Calculated properties

Within r2SCAN+U, LaCoO3 (space group R-3c) is found to have a mean Bader basin volume V_Bader of La of 16.7 Å^3, a mean Bader basin volume V_Bader of Co of 7.0 Å^3 and a mean Bader basin volume V_Bader of O of 10.7 Å^3.

Nb4AlC2As (space group P-6m2) was studied in r2SCAN, where its mean Bader basin volume V_Bader of Nb equals 13.7 Å^3, its mean Bader basin volume V_Bader of Al equals 19.0 Å^3, its mean Bader basin volume V_Bader of C equals 11.5 Å^3 and its mean Bader basin volume V_Bader of As equals 19.4 Å^3.

Gd3NSe3 (space group Pnma) was studied in r2SCAN, where its mean Bader basin volume V_Bader of Gd equals 17.3 Å^3, its mean Bader basin volume V_Bader of N equals 16.1 Å^3 and its mean Bader basin volume V_Bader of Se equals 33.1 Å^3.

HfNbGa (space group P4/nmm) was studied in r2SCAN, where its mean Bader basin volume V_Bader of Hf equals 16.5 Å^3, its mean Bader basin volume V_Bader of Nb equals 17.2 Å^3 and its mean Bader basin volume V_Bader of Ga equals 21.7 Å^3.